Computed values

When OH adsorbed on amorphous SiO2 with 4.1 F per nm² (coverage 0.69 per nm², intact) is calculated with HSE06-D3//r2SCAN+rVV10 (remark: not checked against measurements; one small patch, and a learned potential made the glass; the surface is metastable, as it has a lower form), the E_slab+ads − E_slab − E_ads,free is -0.23 eV.